Computed values

Task: estimate the r2SCAN on r2SCAN+rVV10 geometries result for an F atom (bonded to B) of intact adsorbed BF3 on bare m-HfO2(-111) surface (adsorption density 0.76 nm⁻²).
Answer: ground-state QTAIM charge of F -0.84 e, q_Bader(F) with the core hole (hole charge included) 0.01 e and increase in the adsorbate's Bader electron population with the core hole (an overestimate of the charge transfer) 0.15